[SevenNet-l3i5 (machine-learned potential)] hafnium germanide (Hf2Ge) [I4/mcm], +1.6% biaxial strain in the (110) plane, other dimensions held: E(ε) − E(0) = 9.537 meV atom⁻¹, mean biaxial stress (tension positive) = 4.713 GPa
[r²SCAN] copper zinc gallium sulfide (Cu2ZnGa2S5) [Cm], +2.4% biaxial strain in the (010) plane (remark: doubtful): E(ε) − E(0) = 10.22 meV atom⁻¹
[BLYP] TiNi6Ge [P4/mmm]: N(E) within ~0.2 eV of E_F = 0.435 states/eV per atom
[r²SCAN] magnesium iron chloride (MgFeCl6) [R-3]: crystallographic density D_x = 2.801 g/cm³, nearest-neighbor distance averaged over all atoms = 2.353 Å, lattice parameter a = 6.036 Å, c-axis length = 16.50 Å, mean bond length between the Cl site and its 2 nearest neighbours = 2.417 Å
[rMS-RPBEl] CsRb2MnO4 [I-42m]: ΔE_f = -1.6 eV/atom
[MACE-MPA-0 (machine-learned potential)] MnCoFe2 intermetallic [P4/mmm], -0.75% uniaxial strain along [001]: E(ε) − E(0) = 0.255 meV atom⁻¹, axial stress under uniaxial loading (tensile positive) = -0.973 GPa
[r²SCAN] RbLiSnF6 [P312]: ΔE_f = -3.0 eV/atom
[PBEsol] CaRhCoSnSi [Imm2]: N(E) within ~0.2 eV of E_F = 0.407 states/eV per atom
[HSE06] TiVCr2N4 [Pmm2] (remark: doubtful): total magnetic moment per atom = 0.4 Bohr magnetons per atom
[optB86b-vdW] face-centered cubic Ar: volume = 37 A^3/atom
[TASK] beryllium magnesium selenide (BeMg4Se5) [I-4]: directionally averaged hole effective mass (harmonic mean) = 0.633 m_e
[PET-OMat-S (machine-learned potential)] PdFeCo6 intermetallic [Cmmm]: incompressibility = 171 GPa
[MS-B86bl] AlZnCo2Rh2Ti2 [Fmm2] (remark: doubtful: it includes the strain energy of another functional's geometry): energy difference ΔE with respect to the P-4m2 arrangement having 100% dissimilar-atom pairs = 61.10 meV atom⁻¹
[MACE-MPA-0 (machine-learned potential)] Lu2CN2O2 [P-3m1]: volume = 13 A^3/atom
[PBEsol] Sc3InAl2N6 [Amm2] (remark: doubtful): directionally averaged hole effective mass (harmonic mean) = 0.572 m_e
[r²SCAN] beryllium cadmium telluride (BeCd5Te6) [P3m1], on the lattice of BeZn5Te6: nearest-neighbor distance averaged over all atoms = 2.579 Å, mean bond length between the Cd site and its 4 nearest neighbours = 2.653 Å
[LDA] rubidium magnesium mercury fluoride (Rb2MgHgF6) [Fm-3m]: VRH shear modulus G = 26.90 GPa, E_VRH = 72.38 GPa, C11 = 130.8 GPa, C12 = 51.42 GPa, C44 = 20.63 GPa
[OFR2] magnesium yttrium nickel germanide (MgY2Ni4Ge3) [P-4m2]: calculated energy gap = 0.0 eV
[PBEsol] Cd2Cu2Cs2Se3S [Cm], +2.25% uniaxial strain along [100], other dimensions held: calculated minimum direct energy gap = 1.912 eV
[LDA] Mo3VSe8 [P-6m2] (remark: doubtful: it includes the strain energy of another functional's geometry): ΔE_f = -0.7 eV/atom
[rev-vdW-DF2] GaTlSTe [P3m1], +2% biaxial strain in the (0001) plane: N(E) within ~0.2 eV of E_F = 0.119 states/eV per atom, E(ε) − E(0) = 3.877 meV atom⁻¹, mean biaxial stress (tension positive) = 1.096 GPa
[GAM] FeTi2Ga2 intermetallic [P4/mbm] (remark: doubtful): volume = 16 A^3/atom
[HSE06] zinc hafnium tin oxide (Zn2HfSnO6) [R3]: calculated energy gap = 4.2 eV
[LDA] zirconium nitride (Zr4N3) [R3m], +0.8% biaxial strain in the (0001) plane: E(ε) − E(0) = 2.490 meV atom⁻¹, mean biaxial stress (tension positive) = 3.375 GPa
[r²SCAN] AlGa6PSb6 [Imm2]: crystallographic density D_x = 5.207 g/cm³, nearest-neighbor distance averaged over all atoms = 2.572 Å, lattice parameter a = 4.269 Å, cell length b = 29.92 Å, c-axis length = 6.027 Å, mean bond length between the P site and its 4 nearest neighbours = 2.439 Å
[r²SCAN] Cd3Ni9CN2 [P-3m1]: N(E) within ~0.4 eV of E_F = 0.701 states/eV per atom
[AM05] strontium copper titanium hydride (SrCuTiH6) [F-43m]: total magnetic moment per atom = 0.1 Bohr magnetons per atom
[PBEsol] strontium tin silicide (Sr4Sn3Si) [Pmm2]: ΔE_f = -0.6 eV/atom
[PBEsol] GdY3Ga4O12 [Pm]: mean bond length between the Ga site and its 6 nearest neighbours = 1.991 Å
[revTPSS] lead titanium tin oxide (Pb3Ti2SnO9) [Cm], -1.5% uniaxial strain along [001]: electron effective mass = 1.32 m_e
[PBEsol] BaPtN [P42/mmc], +2.25% shear strain between [100] and [001]: N(E) within ~0.2 eV of E_F = 0.282 states/eV per atom, E(ε) − E(0) = 1.081 meV atom⁻¹, shearing stress = 0.758 GPa
[MACE-MPA-0 (machine-learned potential)] CuRuFeAl [F-43m] (remark: without LO-TO splitting): top zone-centre optical mode = 319 cm^-1